First-principles data

With DFT (LDA), we obtain for CdNbPt2 intermetallic in P4/mmm a C33 of 306.0 GPa, a C44 of 96.14 GPa, a Poisson's ratio (Hill) of 0.319, a v_L (polycrystal) of 4.606 km/s, a S-wave velocity of the polycrystalline material of 2.374 km/s and a Debye temperature derived from elastic moduli of 314.7 K.

With hybrid DFT (HSE06), we obtain for Pt2Au3 intermetallic in R-3m a near-Fermi-level density of states (DOS, window half-width ≈ 0.2 eV) of 0.347 states/eV per atom.